First-principles data

| formula | case | theory | remark | result |
|---|---|---|---|---|
| monoclinic HfO2, space group P21/c, with Si on 6.25% and Ti on 6.25% of cation sites | stress-free, one quasi-random Hf28Si2Ti2O64 cell | r2SCAN | a more distorted form of the stress-free monoclinic phase is lower | average low-frequency dielectric constant at constant strain 19.6; smallest principal component of the clamped static dielectric tensor 15.6; intermediate principal static κ at fixed strain 20.5; largest principal static dielectric constant at fixed strain 22.6 |
| TiO2:Dy,H (rutile, 1 Dy_Ti + 1 H_i in 16 f.u.) | lowest arrangement found, stress-free, space group P1, the ideal rutile cell's axes a ≤ b, single domain at 0 K and fixed strain | PBEsol | the same calculation in r2SCAN+rVV10 missed its lab check; the rutile cell can't hold a distortion that may lower it; the cell is polar, so this may be a frozen ferroelectric's response; undoped rutile TiO2 comes out much too soft | orientationally averaged static dielectric constant 234; static relative permittivity along the a axis 174; static dielectric constant along b 231; static dielectric tensor component ε_cc 297 |
| Mg-doped BaZrO3 perovskite (1 Mg replacing Ba per 8 f.u.) | stress-free, space group Amm2, pseudocubic axes a ≤ b ≤ c, single domain at 0 K and fixed strain | LDA | the same calculation in r2SCAN+rVV10 missed its lab check; the cell is polar, so this may be a frozen ferroelectric's response | orientationally averaged static dielectric constant 33.6; static relative permittivity along the a axis 34.4; static dielectric constant along b 33.2; static dielectric tensor component ε_cc 33.2 |
| polar Pca2₁ ZrO2 with cation-site fractions of 12.5% Sc and 6.25% W | stress-free, one quasi-random Zr26Sc4W2O64 cell | HSE06 | - | average low-frequency dielectric constant at constant strain 26.4; ε_11^S (static, a = long axis) 21.0; strain-clamped static dielectric constant ε_bb 29.1; static dielectric tensor component ε_33 at fixed strain, with 3 along the polar axis c 29.1 |
| polar orthorhombic (Pca21) ZrO2 with N on 1.56% of the anion sites and Cl on 1.56% of the anion sites | stress-free, Zr32O62NCl cell | HSE06 | - | average low-frequency dielectric constant at constant strain 25.3; ε_11^S (static, a = long axis) 21.5; strain-clamped static dielectric constant ε_bb 26.9; static dielectric tensor component ε_33 at fixed strain, with 3 along the polar axis c 27.5 |
| Sr:Hf0.5Zr0.5O2, tetragonal P42/nmc, 3.12% cation-site substitution with 1.56% compensating and 3.12% additional uncompensated O-site vacancies | stress-free, one quasi-random Zr16Hf15SrO61 cell | PBEsol | the same calculation in r2SCAN+rVV10 missed its lab check; the tetragonal cell is distorted, and is tetragonal only on average | average low-frequency dielectric constant at constant strain 33.8; smallest principal component of the clamped static dielectric tensor 27.5; intermediate principal static κ at fixed strain 35.3; largest principal static dielectric constant at fixed strain 38.7 |
| tetragonal (P42/nmc) Hf0.5Zr0.5O2 with Sr on 6.25% of the cation sites and W on 6.25% of the cation sites | stress-free, one quasi-random Hf14Zr14Sr2W2O64 cell | r2SCAN | the same calculation in r2SCAN+rVV10 missed its lab check; the tetragonal cell is distorted, and is tetragonal only on average; functionals disagree widely | average low-frequency dielectric constant at constant strain 67.8; smallest principal component of the clamped static dielectric tensor 21.0; intermediate principal static κ at fixed strain 54.9; largest principal static dielectric constant at fixed strain 127.6 |
| polar Pca2₁ HfO2 with cation-site fractions of 3.12% Sr and 6.25% Nb | stress-free, one quasi-random Hf29Nb2SrO64 cell | LDA | - | average low-frequency dielectric constant at constant strain 22.3; ε_11^S (static, a = long axis) 20.1; strain-clamped static dielectric constant ε_bb 25.0; static dielectric tensor component ε_33 at fixed strain, with 3 along the polar axis c 21.8 |
| anatase TiO2 with 1 In for Ti and 1 F for O in 16 formula units | lowest arrangement found, stress-free, space group Pmm2, the ideal anatase cell's axes a ≤ b, single domain at 0 K and fixed strain | PBEsol | the same calculation in r2SCAN+rVV10 missed its lab check; a very soft mode makes the permittivity uncertain along one axis; functionals disagree over twofold along one direction; the cell is polar, so this may be a frozen ferroelectric's response | orientationally averaged static dielectric constant 88.2; static relative permittivity along the a axis 54.5; static dielectric constant along b 183; static dielectric tensor component ε_cc 27.1 |
| monoclinic (P21/c) ZrO2 with Nd on 6.25% of the cation sites and compensating vacancies on 1.56% of the O sites | clamped to the polar phase's (001) plane at 0% biaxial strain, in its own lowest orientation, one quasi-random Zr30Nd2O63 cell | r2SCAN+rVV10 | not checked against measurements | average low-frequency dielectric constant at constant strain 20.2; out-of-plane static dielectric constant (constant strain, long axis parallel to the film normal, twofold axis perpendicular to it) 17.0; ⟨ε_∞⟩ 4.87; smallest principal component of the clamped static dielectric tensor 16.8; intermediate principal static κ at fixed strain 21.5; largest principal static dielectric constant at fixed strain 22.3 |
| rutile TiO2 supercell (16 formula units) with 1 Ce substituting for Ti | stress-free, space group Cm, the ideal rutile cell's axes a ≤ b, single domain at 0 K and fixed strain | PBEsol | the same calculation in r2SCAN+rVV10 missed its lab check; the rutile cell can't hold a distortion that may lower it; a very soft mode makes the permittivity uncertain along one axis; functionals disagree over twofold along one direction; functionals disagree on how polar it is; the cell is polar, so this may be a frozen ferroelectric's response; its symmetry isn't settled; undoped rutile TiO2 comes out much too soft | orientationally averaged static dielectric constant 377; static relative permittivity along the a axis 480; static dielectric constant along b 480; static dielectric tensor component ε_cc 170 |
| S-substituted polar orthorhombic HfO2 (Pca2_1) with S on 3.12% of the anion sites | stress-free, Hf32O62S2 cell | r2SCAN+rVV10 | - | average low-frequency dielectric constant at constant strain 21.9; ε_11^S (static, a = long axis) 19.8; strain-clamped static dielectric constant ε_bb 23.3; static dielectric tensor component ε_33 at fixed strain, with 3 along the polar axis c 22.8 |
| polar orthorhombic (Pca21) Hf0.5Zr0.5O2 with Ga on 3.12% of the cation sites and F on 1.56% of the anion sites | stress-free, one quasi-random Zr16Hf15GaO63F cell | PBEsol | - | average low-frequency dielectric constant at constant strain 24.3; ε_11^S (static, a = long axis) 21.5; strain-clamped static dielectric constant ε_bb 26.4; static dielectric tensor component ε_33 at fixed strain, with 3 along the polar axis c 25.1 |
| Hf0.25Zr0.75O2:Si (3.12 cat%) in the monoclinic P21/c phase | stress-free, one quasi-random Zr24Hf7SiO64 cell | HSE06 | - | average low-frequency dielectric constant at constant strain 18.4; smallest principal component of the clamped static dielectric tensor 15.6; intermediate principal static κ at fixed strain 18.8; largest principal static dielectric constant at fixed strain 20.6 |
| monoclinic (P21/c) HfO2 with Sr on 3.12% of the cation sites, compensating vacancies on 1.56% of the O sites and uncompensated vacancies on 3.12% of the O sites | stress-free, one quasi-random Hf31SrO61 cell | PBEsol | not checked against measurements | average low-frequency dielectric constant at constant strain 18.9; ⟨ε_∞⟩ 5.52; smallest principal component of the clamped static dielectric tensor 15.7; intermediate principal static κ at fixed strain 19.5; largest principal static dielectric constant at fixed strain 21.5 |
| rutile TiO2 with 1 La for Ti and 1 Sb for Ti in 16 formula units | lowest arrangement found, stress-free, space group P1, the ideal rutile cell's axes a ≤ b, single domain at 0 K and fixed strain | PBEsol | the same calculation in r2SCAN+rVV10 missed its lab check; the rutile cell is partly reconstructed; the rutile cell can't hold a distortion that may lower it; functionals disagree over twofold along one direction; the cell is polar, so this may be a frozen ferroelectric's response; undoped rutile TiO2 comes out much too soft | orientationally averaged static dielectric constant 114; static relative permittivity along the a axis 95.8; static dielectric constant along b 103; static dielectric tensor component ε_cc 141 |
| Pb-substituted Ruddlesden-Popper Sr4Ti3O10 (4 Pb on Sr sites per 2 f.u.) | lowest arrangement found, stress-free, space group P1, the ideal Ruddlesden-Popper cell's axes a ≤ b, single domain at 0 K and fixed strain | r2SCAN+rVV10 with PBEsol's Born charges and ε∞ | this method missed its lab check; the cell is polar, so this may be a frozen ferroelectric's response; its symmetry isn't settled | orientationally averaged static dielectric constant 86.5; static relative permittivity along the a axis 130; static dielectric constant along b 38.5; static dielectric tensor component ε_cc 91.1 |
| anion-doped polar o-HfO2 with 3.12% of the anion sites occupied by N and 1.56% of the O sites vacant as charge compensation | (001) film at 0% biaxial strain, Hf32O61N2 cell | r2SCAN+rVV10 | not checked against measurements | average low-frequency dielectric constant at constant strain 20.8; clamped out-of-plane dielectric constant of the film (static) 21.6; ⟨ε_∞⟩ 4.80; ε_11^S (static, a = long axis) 18.8; strain-clamped static dielectric constant ε_bb 21.9; static dielectric tensor component ε_33 at fixed strain, with 3 along the polar axis c 21.6 |
| monoclinic Hf0.5Zr0.5O2, space group P21/c, with Y on 12.5% and Mo on 6.25% of cation sites | stress-free, one quasi-random Hf13Zr13Y4Mo2O64 cell | r2SCAN+rVV10 | - | average low-frequency dielectric constant at constant strain 20.0; smallest principal component of the clamped static dielectric tensor 15.9; intermediate principal static κ at fixed strain 21.2; largest principal static dielectric constant at fixed strain 23.0 |
| o-HfO2 (Pca21) with 12.5 cation % La filled layer by layer into adjacent cation planes stacked along [001] and compensating vacancies at 3.12% of the O positions | stress-free, Hf28La4O62 cell | HSE06 | the polar phase is strongly distorted | average low-frequency dielectric constant at constant strain 22.8; ε_11^S (static, a = long axis) 22.1; strain-clamped static dielectric constant ε_bb 23.0; static dielectric tensor component ε_33 at fixed strain, with 3 along the polar axis c 23.3 |
| rutile TiO2 codoped with 1 Lu_Ti and 1 F_O per 16 f.u. | lowest arrangement found, stress-free, space group Cm, the ideal rutile cell's axes a ≤ b, single domain at 0 K and fixed strain | LDA | the same calculation in r2SCAN+rVV10 missed its lab check; the rutile cell can't hold a distortion that may lower it; functionals disagree over twofold along one direction; the cell is polar, so this may be a frozen ferroelectric's response; undoped rutile TiO2 comes out much too soft | orientationally averaged static dielectric constant 410; static relative permittivity along the a axis 323; static dielectric constant along b 323; static dielectric tensor component ε_cc 580 |
| monoclinic HfO2, space group P21/c, with Sc on 3.12% and V on 3.12% of cation sites | stress-free, one quasi-random Hf30ScVO64 cell | LDA | - | average low-frequency dielectric constant at constant strain 18.7; smallest principal component of the clamped static dielectric tensor 14.8; intermediate principal static κ at fixed strain 19.6; largest principal static dielectric constant at fixed strain 21.7 |
| (111)-stacked superlattice of perovskite-structured BaTiO3 and BaSnO3 | 3 and 1 cation planes in turn, stress-free, space group C2, pseudocubic axes a ≤ b ≤ c, single domain at 0 K and fixed strain | PBEsol | the same calculation in r2SCAN+rVV10 missed its lab check; a very soft mode makes the permittivity uncertain normal to the layers; functionals disagree on whether it's polar; the cell is polar, so this may be a frozen ferroelectric's response | orientationally averaged static dielectric constant 313; out-of-plane static relative permittivity 123; static relative permittivity along the a axis 720; static dielectric constant along b 111; static dielectric tensor component ε_cc 111 |
| anatase-phase TiO2 with 1 Ti replaced by V and 1 O replaced by N in a cell of 16 formula units | lowest arrangement found, stress-free, space group Pm, the ideal anatase cell's axes a ≤ b, single domain at 0 K and fixed strain | PBEsol | the same calculation in r2SCAN+rVV10 missed its lab check | orientationally averaged static dielectric constant 50.6; static relative permittivity along the a axis 60.5; static dielectric constant along b 61.2; static dielectric tensor component ε_cc 30.1 |
| tetragonal (P42/nmc) ZrO2 with Ca on 3.12% of the cation sites and W on 3.12% of the cation sites | stress-free, one quasi-random Zr30CaWO64 cell | LDA | the same calculation in r2SCAN+rVV10 missed its lab check | average low-frequency dielectric constant at constant strain 39.5; smallest principal component of the clamped static dielectric tensor 24.9; intermediate principal static κ at fixed strain 44.0; largest principal static dielectric constant at fixed strain 49.4 |
| ZrO2:Sn (6.25 cat%) in the monoclinic P21/c phase | clamped to the polar phase's (001) plane at +2% biaxial strain, in its own lowest orientation, one quasi-random Zr30Sn2O64 cell | PBEsol | not checked against measurements | average low-frequency dielectric constant at constant strain 20.4; clamped static ε_⊥ with the long axis and the twofold axis in-plane 23.3; ⟨ε_∞⟩ 5.26; smallest principal component of the clamped static dielectric tensor 17.0; intermediate principal static κ at fixed strain 20.8; largest principal static dielectric constant at fixed strain 23.3 |
| aluminum- and hydrogen-doped tetragonal HfO2 (space group P42/nmc) with Al on 6.25% of the cation sites and H on 3.12% of the anion sites | stress-free, one quasi-random Hf30Al2O62H2 cell | HSE06 | the same calculation in r2SCAN+rVV10 missed its lab check; the tetragonal cell is distorted, and is tetragonal only on average; the cell is held, and may deform if free; functionals disagree widely | average low-frequency dielectric constant at constant strain 31.1; smallest principal component of the clamped static dielectric tensor 16.8; intermediate principal static κ at fixed strain 34.0; largest principal static dielectric constant at fixed strain 42.5 |
| 8-formula-unit perovskite BaZrO3 cell containing 1 In and 1 Ta in place of Zr atoms | lowest arrangement found, stress-free, space group P-1, pseudocubic axes a ≤ b ≤ c, single domain at 0 K and fixed strain | PBEsol | the same calculation in r2SCAN+rVV10 missed its lab check; its symmetry isn't settled | orientationally averaged static dielectric constant 57.1; static relative permittivity along the a axis 62.0; static dielectric constant along b 59.5; static dielectric tensor component ε_cc 49.9 |
| tetragonal (P42/nmc) Hf0.5Zr0.5O2 with Sr on 6.25% of the cation sites and Nb on 12.5% of the cation sites | stress-free, one quasi-random Hf13Zr13Nb4Sr2O64 cell | HSE06 | the same calculation in r2SCAN+rVV10 missed its lab check; the tetragonal cell is distorted, and is tetragonal only on average | average low-frequency dielectric constant at constant strain 37.7; smallest principal component of the clamped static dielectric tensor 18.9; intermediate principal static κ at fixed strain 42.2; largest principal static dielectric constant at fixed strain 52.0 |
| defective CaTiO3 in the perovskite structure with 1 Ca vacancy and 1 Ti-site W per 8 f.u. | lowest arrangement found, stress-free, space group P1, pseudocubic axes a ≤ b ≤ c, single domain at 0 K and fixed strain | PBEsol | the same calculation in r2SCAN+rVV10 missed its lab check; the perovskite cell's tilts and polarity may come from its cation order; the cell is polar, so this may be a frozen ferroelectric's response; r2SCAN+rVV10 overestimates undoped CaTiO3's permittivity | orientationally averaged static dielectric constant 135; static relative permittivity along the a axis 128; static dielectric constant along b 161; static dielectric tensor component ε_cc 117 |
| perovskite BaTiO3 with 1 La for Ba and 1 Sc for Ti in 8 formula units | one quasi-random cell, stress-free, space group R3m, pseudocubic axes a ≤ b ≤ c, single domain at 0 K and fixed strain | LDA | the same calculation in r2SCAN+rVV10 missed its lab check; the cell is polar, so this may be a frozen ferroelectric's response | orientationally averaged static dielectric constant 76.2; static relative permittivity along the a axis 76.2; static dielectric constant along b 76.2; static dielectric tensor component ε_cc 76.2 |
| monoclinic (P21/c) Hf0.5Zr0.5O2 with Pr on 6.25% of the cation sites and compensating vacancies on 1.56% of the O sites | stress-free, one quasi-random Hf15Zr15Pr2O63 cell | PBEsol | - | average low-frequency dielectric constant at constant strain 19.6; smallest principal component of the clamped static dielectric tensor 16.3; intermediate principal static κ at fixed strain 20.4; largest principal static dielectric constant at fixed strain 22.2 |